Simulation summary

C2H10CeCl3O3 (P-1) by r2SCAN+rVV10 → H–O nearest-neighbor distance 0.98 angstrom, H–C nearest-neighbor distance 1.09 angstrom, H–Cl nearest-neighbor distance 2.14 angstrom, Ce–O nearest-neighbor distance 2.46 angstrom
Ba7Al3N2 (P2/m) by r2SCAN → Ba–N nearest-neighbor distance 2.48 angstrom, shortest Al–Al distance 2.82 angstrom, Ba–Al nearest-neighbor distance 3.64 angstrom